First-principles data

VMoSi4 (Cmme) by PBEsol => incompressibility 202 GPa
TiNiCuAl, (110) film, about 8 Å thick by HSEsol => DOS near E$_F$ (about ±0.2 eV) 0.364 states/eV per atom
As$_2$Co$_2$La (I4/mmm), (101) surface, film thickness 11.2 Å by PET-OMat-S (machine-learned potential) => specific surface energy 0.92 J/m²
Hg$_6$SeTe$_5$ (P2), neutral $\mathrm{Va_{Te}}$ (site 1 of 3), 24 atoms per supercell by HSE06 => computed largest spacing between adjacent energy levels near the Fermi level 1.502 eV, computed highest occupied to lowest unoccupied eigenvalue gap 1.502 eV